Simulation summary

Compound, Symmetry, Theory, Result
CdRbSbI₆, P312, r2SCAN+rVV10, average Rb Bader charge 0.83 e; average Cd Bader charge 0.92 e; average Sb Bader charge 1.09 e; average I Bader charge -0.47 e
Li3GaH6, P21/c, r2SCAN with spin–orbit coupling, spin splitting ΔEVB 0.00 meV; coefficient α of the SOC-induced valence-band spin splitting 0.00 eV Å; spin splitting of the conduction band 0.00 meV; spin-splitting parameter α of the conduction band 0.00 eV Å
MoV₈Hf₃, R3m, r²SCAN, average Bader volume of Hf 15.9 Å³; average Bader volume of V 15.0 Å³; average Bader volume of Mo 20.9 Å³
CoTeO₄, P2₁/c, r2SCAN+U, magnetic moment 0.00 μB per atom
La2CuP2O, C2/m, r2SCAN with spin–orbit coupling, spin splitting ΔEVB 0.00 meV; coefficient α of the SOC-induced valence-band spin splitting 0.00 eV Å; spin splitting of the conduction band 0.00 meV; spin-splitting parameter α of the conduction band 0.00 eV Å
Ti6NiGe2, P-62m, r²SCAN, Ti–Ni nearest-neighbor distance 2.43 Å; Ti–Ge nearest-neighbor distance 2.69 Å
Ga₄PbSrO₈, Imm2, r²SCAN, Ga–O nearest-neighbor distance 1.83 Å; Pb–O nearest-neighbor distance 2.43 Å; Sr–O nearest-neighbor distance 2.50 Å
ZrSeS, P21/m, r2SCAN+rVV10, 4d-projected electron count per Zr site in the occupied bands 2.6; 4p-projected electron count per Se site in the occupied bands 4.5; occupied Se 4p band centre relative to the VBM -2.20 eV; 3p-projected electron count per S site in the occupied bands 4.6; occupied S 3p band centre relative to the VBM -2.77 eV